Crystal  Symmetry  Case  Functional  Result
(0001) Te-I surface  -  11.9 Å thick  DFT-PBE  ⟨dNN⟩ 3.112 Å; vertical distance between the film's topmost and bottommost nuclei 9.345 Å; shortest interatomic contact 3.111 Å
CrB-type CaSi  Cmcm  (001) surface, 11.7 Å film  DFT-PBE  ⟨dNN⟩ 2.748 Å; vertical distance between the film's topmost and bottommost nuclei 10.22 Å; shortest interatomic contact 2.381 Å
(110) chalcopyrite-type ZnGeP2 surface  -  7.7 Å thick  DFT-PBEsol  ⟨dNN⟩ 2.301 Å; vertical distance between the film's topmost and bottommost nuclei 6.437 Å; shortest interatomic contact 2.236 Å
CdO  -  film with its surfaces parallel to the (10-10) planes, roughly 12 Å in thickness, outermost Cd sites occupied by Mg  DFT (LDA)  ⟨dNN⟩ 2.040 Å; thickness between the outermost atoms 9.741 Å; minimum distance d_min from a substitution site to any atom in the rest of the slab 1.867 Å
(11-20) FeLiRb2F6 surface  P-3m1, no. 164  9.1 Å thick  DFT-PBE  ⟨dNN⟩ 2.099 Å; vertical distance between the film's topmost and bottommost nuclei 8.677 Å; shortest interatomic contact 1.842 Å
PtCu2  P-3m1  (11-20) surface, 4.0 Å film  DFT-PBE  ⟨dNN⟩ 2.529 Å; vertical distance between the film's topmost and bottommost nuclei 2.657 Å; shortest interatomic contact 2.455 Å
BiSbSeTe2  R3m  sheet, 2 layers  PBE+D3(BJ)  ⟨dNN⟩ 3.013 Å; thickness between the outermost atoms 17.06 Å; mean spacing of neighbouring layers 9.901 Å
(10-11) Sn4As3 surface  R-3m, no. 166  3.5 Å thick  DFT-PBEsol  ⟨dNN⟩ 2.672 Å; vertical distance between the film's topmost and bottommost nuclei 2.664 Å; shortest interatomic contact 2.642 Å
(10-10) TaZrB2 surface  R-3m, no. 166  5.8 Å thick  DFT-PBE  ⟨dNN⟩ 2.118 Å; vertical distance between the film's topmost and bottommost nuclei 5.114 Å; shortest interatomic contact 1.768 Å
(110) InAgAu surface  F-43m, no. 216  11.3 Å thick  DFT-PBEsol  ⟨dNN⟩ 2.736 Å; vertical distance between the film's topmost and bottommost nuclei 9.040 Å; shortest interatomic contact 2.724 Å
(001) lacunar spinel GaMo4S8 surface  F-43m, no. 216  9.8 Å thick  DFT-PBE  ⟨dNN⟩ 2.326 Å; vertical distance between the film's topmost and bottommost nuclei 7.595 Å; shortest interatomic contact 2.279 Å
GaVC2  R3m  (11-20) surface, 8.2 Å film  DFT-PBEsol  ⟨dNN⟩ 1.881 Å; vertical distance between the film's topmost and bottommost nuclei 6.663 Å; shortest interatomic contact 1.772 Å
(11-20) RuMo surface  P-6m2, no. 187  8.2 Å thick  DFT-PBEsol  ⟨dNN⟩ 2.570 Å; vertical distance between the film's topmost and bottommost nuclei 6.590 Å; shortest interatomic contact 2.535 Å
(110) CdAu2Ca surface  Fm-3m, no. 225  7.3 Å thick  DFT-r2SCAN  ⟨dNN⟩ 2.933 Å; vertical distance between the film's topmost and bottommost nuclei 5.193 Å; shortest interatomic contact 2.896 Å
(11-20) WTaN2 surface  P3m1, no. 156  7.6 Å thick  DFT-PBEsol  ⟨dNN⟩ 1.993 Å; vertical distance between the film's topmost and bottommost nuclei 6.649 Å; shortest interatomic contact 1.929 Å
(010) MnP-type PdGe surface  -  7.1 Å thick  DFT-PBEsol  ⟨dNN⟩ 2.451 Å; vertical distance between the film's topmost and bottommost nuclei 5.170 Å; shortest interatomic contact 2.427 Å
(010) NiIrSi2 surface  Pmc21, no. 26  17.9 Å thick  DFT-PBE  ⟨dNN⟩ 2.335 Å; vertical distance between the film's topmost and bottommost nuclei 16.79 Å; shortest interatomic contact 2.312 Å
HfTa2O6  P-3m1  (10-10) surface, 9.4 Å film  DFT-PBE  ⟨dNN⟩ 2.028 Å; vertical distance between the film's topmost and bottommost nuclei 9.014 Å; shortest interatomic contact 1.914 Å
(110) Ga2ZrSc surface  Pmmm, no. 47  4.8 Å thick  DFT-PBEsol  ⟨dNN⟩ 2.863 Å; vertical distance between the film's topmost and bottommost nuclei 2.526 Å; shortest interatomic contact 2.839 Å
SrCd2P2  P-3m1  (0001) surface, 22.0 Å film  DFT-PBE  ⟨dNN⟩ 2.737 Å; vertical distance between the film's topmost and bottommost nuclei 19.67 Å; shortest interatomic contact 2.591 Å
(100) PtHfSi2 surface  Pmn21, no. 31  8.2 Å thick  DFT-PBE  ⟨dNN⟩ 2.549 Å; vertical distance between the film's topmost and bottommost nuclei 6.429 Å; shortest interatomic contact 2.484 Å
TiMgO3  -  two-dimensional (2D) nanosheet  DFT-PBEsol  ⟨dNN⟩ 1.905 Å; thickness between the outermost atoms 3.009 Å; a-axis length 5.143 Å; mean nearest-neighbour (NN) distance of magnesium for a coordination number of 3 1.914 Å
Rh  -  film with its surfaces parallel to the (110) planes, roughly 13 Å in thickness, outermost Rh sites occupied by Ag  DFT-PBEsol  ⟨dNN⟩ 2.649 Å; thickness between the outermost atoms 12.31 Å; minimum distance d_min from a substitution site to any atom in the rest of the slab 2.775 Å
(010) brannerite V2CdO6 surface  -  7.1 Å thick  DFT-PBEsol  ⟨dNN⟩ 1.759 Å; vertical distance between the film's topmost and bottommost nuclei 5.773 Å; shortest interatomic contact 1.635 Å
(10-10) hexagonal FeGe surface  P6/mmm, no. 191  5.7 Å thick  DFT-PBE  ⟨dNN⟩ 2.428 Å; vertical distance between the film's topmost and bottommost nuclei 4.362 Å; shortest interatomic contact 2.397 Å
Al4InGaTe2Se4  -  sheet  DFT-PBEsol  ⟨dNN⟩ 2.507 Å; thickness between the outermost atoms 5.232 Å; a-axis length 3.889 Å; lattice constant b 20.12 Å; mean nearest-neighbour (NN) distance of indium for a coordination number of 4 2.682 Å; mean nearest-neighbour (NN) distance of aluminum for a coordination number of 4 2.544 Å
(11-20) ordered Ga0.5Al0.5Sb surface  R3m, no. 160  4.3 Å thick  DFT (LDA)  ⟨dNN⟩ 2.592 Å; vertical distance between the film's topmost and bottommost nuclei 2.770 Å; shortest interatomic contact 2.577 Å
(001) Al4Ni3 surface  C2/m, no. 12  4.6 Å thick  DFT-PBE  ⟨dNN⟩ 2.376 Å; vertical distance between the film's topmost and bottommost nuclei 2.989 Å; shortest interatomic contact 2.362 Å
(001) rock-salt CaO surface  Fm-3m, no. 225  19.4 Å thick  DFT-PBE  ⟨dNN⟩ 2.395 Å; vertical distance between the film's topmost and bottommost nuclei 16.88 Å; shortest interatomic contact 2.367 Å
(100) NiPdGeSi surface  Pmn21, no. 31  5.1 Å thick  DFT-PBEsol  ⟨dNN⟩ 2.306 Å; vertical distance between the film's topmost and bottommost nuclei 3.465 Å; shortest interatomic contact 2.244 Å
(001) monoclinic AlGaO3 surface  -  22.2 Å thick  DFT-PBEsol  ⟨dNN⟩ 1.799 Å; vertical distance between the film's topmost and bottommost nuclei 21.23 Å; shortest interatomic contact 1.739 Å
(100) Ag2S surface  Cmcm, no. 63  7.0 Å thick  DFT-PBEsol  ⟨dNN⟩ 2.409 Å; vertical distance between the film's topmost and bottommost nuclei 6.152 Å; shortest interatomic contact 2.351 Å